Calculated properties

Task: estimate the transition-state theory on HSE06-D3(BJ)//r2SCAN+rVV10 result for the reaction MoF6 → MoF5* + F* on F-terminated amorphous Al2O3 (7.2 F nm⁻²) (10 Pa gas pressure, 1.11 nm² cell) (remark: r2SCAN+rVV10 missed its lab check on sticking probabilities; a lower, reacted state exists; includes a rearrangement of the surface; one patch of a glass that a learned potential made; the slab has a lower form).
Answer: Arrhenius activation energy of the reaction from the adsorbed state at 250 °C 0.11 eV, log10 of the first-order rate constant for reaction of the adsorbed species, in s⁻¹, at 250 °C 12.5 and log10 of forward reaction events per site per second at 250 °C, disregarding the reverse reaction 4.2

Q: What does transition-state theory on rev-vdW-DF2//r2SCAN+rVV10 give for the reaction [C4H9O3P]H* + Hf(NMe2)4 → [C4H9O3P]Hf(NMe2)3* + HNMe2 (Hf(NMe2)4 = tetrakis(dimethylamido)hafnium) at a full inhibitor layer of butylphosphonic acid (bound by BuPO3H2 → PC4H10O3* + ½ H2; 5.9 per nm²) on bare Mo(110) (1.54 nm² cell, gas at 10 Pa) (remark: not checked against measurements; from a constrained structure, not a true saddle; with estimated vibrations)?
A: The Arrhenius activation energy of the reaction from the adsorbed state at 250 °C is 5.60 eV, the log10 of the first-order rate constant for reaction of the adsorbed species, in s⁻¹, at 250 °C is -44.9 and the log10 of the probability of reaction per gas-surface collision at 250 °C is -60.4.